- bare (0001) face of beta-Si$_{3}$N$_{4}$, F atom (bonded to Si of the surface) of reacted BF3 (split into BF2 (on N and Si) and F (on Si)), coverage 0.67 per nm²: HSE06 ΔSCF on r2SCAN+rVV10 geometries (remark: its lab check passed, but had no case like this; the surface is metastable, as it has a lower form; other products may be lower) core-level F 1s binding energy (from the vacuum level of the adsorbate-free surface, calibrated to one measured line) 691.83 eV
- hydroxylated m-ZrO$_{2}$(001) with 7.5 bridging OH/nm², band of the O-H stretch of hydrogen-bonded OH bonded to two Zr (the higher in wavenumber of 2 such; one mode per cell) at the reacting site after the step O-H* + MoO2Cl2 → O-MoO2Cl* + HCl, 1.1 nm² cell: rev-vdW-DF2 (remark: not checked against measurements; the product may have lower forms) infrared intensity (per cell, field normal to the surface) 1.6 km/mol